| crystal | space group | system | functional | CBM depth below vacuum [eV] |
|---|---|---|---|---|
| ordered InP₀.₂₅As₀.₇₅ (100) | No. 31 | slab thickness = 8.5 Å | GGA-PBEsol | 4.04 |
| cadmium mercury sulfide CdHg₂S₃ | No. 9 | (010)-oriented surface, slab thickness = 18.6 Å | HLE16 | 5.70 |
| Fr₅HF₄ (001) | No. 87 | slab thickness = 12.3 Å | r²SCAN+D4 | 0.35 |
| K3CrH6 | Fm-3m | (110) surface, 5.9 Å film | HSE12s | 1.28 |